Ag1 Al1 Zr1 in P31m, neutral vacancy on the silver sublattice (next to 6 Al and 3 Zr), 27-atom cell, from the pure elements; r2SCAN+SOC (remark: doubtful: it includes the strain energy of another functional's geometry); E_f 0.98 eV
Au2 Ga4 Sc3 in C2/m, gallium-site zinc (next to 1 Au and 2 Ga), 1 in 16; PBEsol; substitutional energy 0.24 eV